DFT results

W (Pm-3n), Na migration by the vacancy mechanism, on W's site, paired with a vacancy of W | r²SCAN (remark: this method missed its lab check on differences between solutes) | Q with thermal equilibrium vacancies: 6.18 eV | diffusion activation energy at constant vacancy concentration: 2.41 eV
Mo2C (Pbcn), Na migration by the vacancy mechanism, on Mo's site, paired with a vacancy of Mo, axes a < c < b, rich limits set by the pure elements or spontaneous vacancies, ignoring other compounds | optB86b-vdW on r2SCAN geometries (remark: the same calculation in r2SCAN missed its lab check; diffusion in real samples may be far faster) | Mo-rich activation energy for diffusion via equilibrium vacancies: 5.41 eV | C-rich activation energy for diffusion via equilibrium vacancies: 5.14 eV
nickel silicide (NiSi2) (Fm-3m, cubic), vacancy-mediated migration of lanthanum, at a Si lattice site with a paired Si vacancy, rich limits bounded by the pure elements or by spontaneously forming vacancies, no competing compounds included | r²SCAN (remark: this method missed its lab check; an upper bound; diffusion in real samples may be far faster) | Ni-rich activation energy for diffusion via equilibrium vacancies: -1.01 eV | Si-rich activation energy for diffusion via equilibrium vacancies: -0.84 eV
iridium silicide (IrSi) (Pnma, orthorhombic), vacancy-mediated migration of platinum, substitutional on the Si site, paired with a Si vacancy, b < a < c setting, chemical potentials limited by the elemental phases or spontaneous vacancy formation, competing compounds neglected | optB86b-vdW on r2SCAN geometries (remark: the same calculation in r2SCAN missed its lab check; an upper bound; diffusion in real samples may be far faster) | Ir-rich activation energy for diffusion via equilibrium vacancies: 2.48 eV | Si-rich activation energy for diffusion via equilibrium vacancies: 3.77 eV